First-principles data

According to GGA-PBEsol, the (110) face of Au5In (space group P2/m) (film 11.4 angstroms in thickness) has a theoretical bandgap energy of 0.00 eV. At the r2SCAN+D3(BJ)+SOC level, the (11-20) face of GeMoRu (space group P-6m2) (film 6.3 angstroms in thickness) shows a theoretical bandgap energy of 0.00 eV. At the HSE06 level, a (100)-oriented slab of Co2NiTa (~9 Å thick, outermost Co replaced by Cu) shows a theoretical bandgap energy of 0.00 eV. According to N12-SX, the (100) face of ordered In0.6Al0.4P0.2As0.8 (space group Imm2) (film 6.2 angstroms in thickness) has a theoretical bandgap energy of 0.81 eV. At the GGA-PBEsol level, a (001)-oriented slab of MgZr (approximately 10 Å thick, {100} in cubic notation, with silver replacing the outermost magnesium) shows a theoretical bandgap energy of 0.00 eV. According to LDA, a (001)-oriented slab of CoGa2Ti (roughly 9 angstroms thick, using the ordered phase's crystallographic axes) has a theoretical bandgap energy of 0.00 eV. At the r²SCAN level, Cu3Ir (space group P4/nmm) shows a theoretical bandgap energy of 0.00 eV. According to r2SCAN+rVV10, the (10-10) face of NiPRh (space group P-62m) (film 20.4 angstroms in thickness) has a theoretical bandgap energy of 0.00 eV.